Simulation summary

## AlB2-type vanadium diboride (P6/mmm, No. 191), Hf_V, 1/8 substitution
BEEF-vdW results
substitutional energy: -0.02 eV

## hexagonal Ru4Pt (P6_3/mmc, No. 194), (10-10) slab, d_slab = 4.7 Å
r²SCAN+rVV10+SOC results
WF: 5.16 eV

## orthorhombic PdAu5Cu4 (Cmmm, No. 65)
r²SCAN+D3(BJ) results
electronic DOS in a window of about ±0.4 eV centered on the Fermi energy: 0.261 states/eV per atom
mixing enthalpy with respect to I4/mmm Au3Cu2 and I4/mmm Pd3Cu2: -29.47 meV/atom

## orthorhombic ordered Hf0.75Zr1.25O (Imm2, No. 44)
GGA-PBEsol results
electronic DOS in a window of about ±0.4 eV centered on the Fermi energy: 0.519 states/eV per atom
highest Γ-point phonon frequency of the simulation cell: 521.9 cm^-1
mixing enthalpy with respect to P42/mnm Zr2O and P42/mnm Hf2O: -0.153 meV/atom

## Sr2Ag6In (P-3m1)
LDA results
theoretical bandgap: 0.00 eV

## tetragonal Mg2Hf2Ti (I4/mmm, No. 139), (1 1 0) slab, d_slab = 4.2 Å
GGA-PBEsol results
surface energy: 1.45 J/m²

## trigonal HgZn5S6 (P3m1, No. 156), P_S (site 5 of 6), 1/24 substitution
r²SCAN+D3(BJ)-ATM results
remark: doubtful: the moment doesn't fit the electron count, so bands are partly filled on this k-mesh
cell spin magnetic moment: 0.556 μ_B
largest atomic spin magnetic moment: 0.131 μ_B

## Y3FeAg, (010)-oriented film, thickness t ≈ 8 Å (ordered-cell indices), Cu substitution at the outermost Ag sites
GGA-PBEsol results
electronic DOS in a window of about ±0.2 eV centered on the Fermi energy: 1.027 states/eV per atom
spin polarization ratio near the Fermi energy: -1.73 %
largest atomic spin magnetic moment: 0.312 μ_B